Computed values

Crystal  Case  Functional  Remark  Result
O vacancy whose neighbors include 2 N in place of 2 O, near the interface of a-SiO2 on a-InGaZnO4  1.3 Å from interface 1 on the amorphous InGaZnO4 side  DFT (r2SCAN)  one site in one model; the glass itself may hold the carrier; includes a wider rearrangement of the stack; an unsure charge correction; the same calculation in HSE06 missed its lab check  transition level above valence band of amorphous InGaZnO4 (+2/0) 0.86 eV
Hf vacancy on the Hf/Si-terminated (001) surface of FeB-type HfSi  bulk-truncated surface, most stable termination  r2SCAN + transition-state theory with r2SCAN vibrations  this method missed its lab check on pure metals' adatoms; uses lower magnetic states in which it wasn't relaxed; this ideal face wouldn't be stable in equilibrium  log10 of the defect's own diffusion coefficient in cm²/s at 300 °C (along [010]) -18.5; log10 of the surface mass-transport diffusivity δD in cm³/s at 100 °C (along [010], stoichiometric crystal) -44.7; log10 of the surface mass-transport diffusivity δD in cm³/s at 300 °C (along [010], stoichiometric crystal) -32.3; log10 of the surface mass-transport diffusivity δD in cm³/s at 400 °C (along [010], stoichiometric crystal) -28.9
AlN  point defect P_Al, charge -1, spin 1/2, about Cs symmetry, nucleus: Al with 4 N at 1.88 to 1.90 Å, 5.03 Å from the atom with the most spin, mean of 2 alike  DD-PBE0 on HSE06 geometries  this charge is never the stable one; the isotropic part lacks core polarization  isotropic ²⁷Al hyperfine coupling a 9.74 MHz; axial ²⁷Al hyperfine coupling b (A∥ = a + 2b) 0.66 MHz
wurtzite GaN co-doped with Mg (8.33% of cation sites) and Ti (8.33% of cation sites)  (0001) film, 0% epitaxial strain, one Ga40Mg4Ti4N48 SQS supercell, single-domain state  DFT-PBEsol  not checked against measurements  piezoelectric constant e33 0.97 C/m²; piezoelectric constant e31 -0.43 C/m²; piezoelectric constant e15 -0.26 C/m²; piezoelectric constant e31,f of a clamped film -0.73 C/m²
a-InGaZnO4 (low density, 4.75 g/cc)  O atom (of a hydroxyl; neighbours In at 2.23 Å (which has 5 O), In at 2.26 Å (5 O), Zn at 2.37 Å (4 O); H at 0.966 Å; 0.97 Å from the defect) at interstitial H (charge +1; as a hydroxyl; nearest metals In at 2.7 Å, In at 2.8 Å, Zn at 2.9 Å, In at 3.2 Å and In at 3.6 Å)  HSE06 on r2SCAN geometries  such values missed their lab check; a learned potential made the glass; includes a lasting rearrangement of the glass  quadrupole coupling C_Q of ¹⁷O -6.70 MHz; field-gradient asymmetry η 0.45
gas-phase reaction PMe2(iPr) → PMe2 + iPr  -  CCSD(T)//PBE0-D3(BJ)  -  bond dissociation enthalpy at 298 K 290.4 kJ/mol
ruthenium replacing aluminum at a Σ5 (310)[001] symmetrical tilt boundary in CsCl-structured RuAl  solute coverage 1.18 atoms/nm²  r2SCAN + Landauer transport  this method missed its lab check on pure metals' clean boundaries; may not be converged  specific resistance added to the clean boundary's -0.030 fΩ m²; specific resistance 2.36 fΩ m²; mean electron reflection probability 75.5 %; Landauer conductance per area 0.3201 ×10¹⁵ S/m²
electron-attachment-induced fragmentation of vapor-phase GaCl2I into GaCl2⁻ and neutral I  -  CCSD(T)//ωB97X-D3(BJ)  not checked against measurements  thermochemical threshold energy at 0 K -0.19 eV
electron-attachment-induced fragmentation of vapor-phase PtCl3 into PtCl2⁻ and neutral Cl  -  B2GP-PLYP-D3(BJ)//ωB97X-D3(BJ)  not checked against measurements  thermochemical threshold energy at 0 K -1.67 eV
gallium zinc oxide (amorphous, 1 Ga per 5 Zn)  Zn atom (bonded to 3 O; to 4 O without the defect; 1.63 Å from the defect) at an O vacancy holding one H (charge -1; as H on metal; the missing O was bonded to 4 Zn; nearest metals Zn at 1.4 Å, Zn at 1.6 Å, Zn at 1.8 Å, Zn at 2.2 Å and Zn at 3.6 Å)  LAK on r2SCAN geometries  such values missed their lab check; a learned potential made the glass; metals trap two of the electrons, and in HSE06 such forms are almost never as stable as charge +1  quadrupole coupling C_Q of ⁶⁷Zn -11.1 MHz
gas-phase reaction Al(CH3CH(CH2)CH3)3 → Al(CH3CH(CH2)CH3)2(CH3CHCH2) + CH3  -  a collision-limit estimate on PBE0-D3(BJ) with Lindemann falloff  not checked against measurements  log10 of an upper bound on the rate constant in s⁻¹ (300 °C, in 100 Pa of N2) -8.2
interstitial C at the asymmetric 53-degree grain boundary (12 -10 -2 3)/(-4 -6 10 13) in hcp Ru  position 37 in the MLIP stability order of 123 sites (most stable = 1), coverage of 0.77 solute atoms per nm²  DFT-PBEsol  not checked against measurements  segregation energy from its most stable site in bulk Ru (negative if bound) -0.68 eV